Calculated properties

| formula | case | method | intrinsic atomic orbital charge on the central Al [e] | intrinsic atomic orbital charge on the leaving As [e] |
|---|---|---|---|---|
| the intermediate in the aqueous cleavage of the Al-As bond of AlCl2(H2O)-AsH2 (a cluster model of AlAs) by OH⁻ | 3 further explicit waters, etchant at 1 mol/L, hydrolysis; at this point: with the bond broken and no new group other than water on the metal | ωB97M-V/SMD//B3LYP-D4 | 1.25 | -0.61 |